Calculated properties

FeNiGe₂ in P6/mmm, (1+1) SL | PET-OMat-S (machine-learned potential) | C44 60.25 GPa | polycrystalline Poisson's ratio ν (Hill average) 0.281 | longitudinal wave speed cL in a polycrystal 5.399 km/s | polycrystalline shear wave velocity 2.982 km/s | Debye temperature (elastic) 407.0 K
Nb₂Ir₂SiGe in P6̄m2 | PET-OMat-S (machine-learned potential) | C44 95.13 GPa | maximum zone-centre phonon frequency ω_max of the modelled cell 334.7 cm^-1 | polycrystalline Poisson's ratio ν (Hill average) 0.306 | longitudinal wave speed cL in a polycrystal 5.513 km/s | polycrystalline shear wave velocity 2.914 km/s | Debye temperature (elastic) 389.7 K
AgGaS2 in P-4m2 | DFT-HSE06 | C44 29.49 GPa | polycrystalline Poisson's ratio ν (Hill average) 0.337 | longitudinal wave speed cL in a polycrystal 4.589 km/s | polycrystalline shear wave velocity 2.276 km/s | Debye temperature (elastic) 272.7 K; vs experimental value: AgGaS2 (I-42d): Poisson's ratio = 0.37, Debye temperature = 255 K (T -> 0 K)
RbZnP in P63/mmc | PET-MAD-S 1.6+D3(BJ) (machine-learned potential) | C44 20.80 GPa | polycrystalline Poisson's ratio ν (Hill average) 0.205 | longitudinal wave speed cL in a polycrystal 4.644 km/s | polycrystalline shear wave velocity 2.827 km/s | Debye temperature (elastic) 316.7 K
BaCa2SnO in P4/mmm | MACE-MPA-0+D3(BJ) (machine-learned potential) | C44 30.14 GPa | maximum zone-centre phonon frequency ω_max of the modelled cell 265.7 cm^-1 | polycrystalline Poisson's ratio ν (Hill average) 0.239 | longitudinal wave speed cL in a polycrystal 4.602 km/s | polycrystalline shear wave velocity 2.693 km/s | Debye temperature (elastic) 301.1 K
TiCdMg2 in P4/mmm | SevenNet-0 (machine-learned potential) | C44 23.35 GPa | maximum zone-centre phonon frequency ω_max of the modelled cell 232.0 cm^-1 | polycrystalline Poisson's ratio ν (Hill average) 0.370
Y2CS in R3m | PET-OMat-S+D3(BJ) (machine-learned potential) | C44 52.34 GPa | polycrystalline Poisson's ratio ν (Hill average) 0.247 | longitudinal wave speed cL in a polycrystal 6.258 km/s | polycrystalline shear wave velocity 3.626 km/s | Debye temperature (elastic) 452.1 K
Al₂PBi in R3̄m | SevenNet-l3i5 (machine-learned potential) | C44 24.06 GPa | maximum zone-centre phonon frequency ω_max of the modelled cell 276.8 cm^-1 | polycrystalline Poisson's ratio ν (Hill average) 0.336 | longitudinal wave speed cL in a polycrystal 4.183 km/s | polycrystalline shear wave velocity 2.081 km/s | Debye temperature (elastic) 250.4 K
TiNbIr₂SiGe in P6̄m2, (2+2) SL | PET-OMat-S (machine-learned potential) | C44 72.56 GPa | polycrystalline Poisson's ratio ν (Hill average) 0.316 | longitudinal wave speed cL in a polycrystal 5.342 km/s | polycrystalline shear wave velocity 2.770 km/s | Debye temperature (elastic) 373.0 K